DFT results

rev-vdW-DF2 run on CdI2-type TiTe2 finished: net moment = 0.00 μB per atom
r2SCAN+rVV10 run on GaKSe2 [C2/c, no. 15] finished: net moment = 0.00 μB per atom
DFT-r2SCAN run on LaN [Pm-3m] finished: net moment = 0.00 μB per atom
DFT-r2SCAN run on Cu3TiSi3 [P4/nmm, no. 129] finished: net moment = 0.00 μB per atom
DFT-r2SCAN run on CoSr2TeSe5 [P21, no. 4] finished: net moment = 0.00 μB per atom
DFT-r2SCAN run on Mg3ScAlN4 [C2/c] finished: net moment = 0.00 μB per atom
DFT-r2SCAN run on YRbO2 [R-3m, no. 166] finished: net moment = 0.00 μB per atom
r2SCAN+rVV10 run on VSnO3F [Pmn21, no. 31] (remark: the magnetic order is undecided) finished: net moment = 0.33 μB per atom